BaAlGaB2O7 [R3] by DFT-PBEsol → strong-absorption onset (α = 10 μm⁻¹) 6.116 eV, reflectance (589 nm) 6.340 %, index of refraction n for 589 nm light 1.673, optical extinction coefficient at a wavelength of 589 nm 0.000, index of refraction n for 193 nm light 2.003, optical extinction coefficient at a wavelength of 193 nm 0.333
V3Ru2Fe2 [R-3m, no. 166] by DFT-r2SCAN (remark: doubtful) → E_form -0.18 eV atom⁻¹
YZrAs [P4/nmm, no. 129] by DFT-r2SCAN → electronic DOS in a window of about ±0.4 eV centered on the Fermi energy 0.725 states/eV per atom
Ca3Mg4Y2 (10-10) [P-3m1, no. 164], 9.5 Å film by MS-B86bl → electronic DOS in a window of about ±0.2 eV centered on the Fermi energy 1.105 states/eV per atom
ScInGaN3 [Cc], neutral In vacancy, 36-atom cell, from the pure elements by DFT-HSE06 → ΔEf 6.29 eV
RbLiRuF6 (11-20) [P312, no. 149], 5.3 Å film by DFT-HSE06 (remark: doubtful: the run may have ended in a false, metastable or unconverged electronic or spin state) → VBM depth below vacuum 7.55 eV
In2CoNiSb2 (11-20) [R3m, no. 160], 6.5 Å film by DFT-r2SCAN → surface formation energy 0.85 J/m2
RuGeSi (001) [P4/nmm, no. 129], 21.5 Å film by mBEEF → work function φ 5.02 eV